DFT results

compound & system & theory & ECN(Gd) & d$_{mean}$(Gd), bond length [Å] & ECN(Hf) & d$_{mean}$(Hf), bond length [Å] & ECN(O) & d$_{mean}$(O), bond length [Å] \\
\hline
antipolar Pbca phase of HfO$_{2}$ with Gd substituted on 6.25% of the cation sites and 1.56% of the O sites vacant for charge compensation & epitaxial constraint: polar phase (001), biaxial strain +1%, orientation of lowest energy for this phase, 1 SQS, Hf$_{30}$Gd$_{2}$O$_{63}$ & r2SCAN+rVV10 & 6.9 & 2.321 & 6.6 & 2.133 & 3.4 & 2.138 \\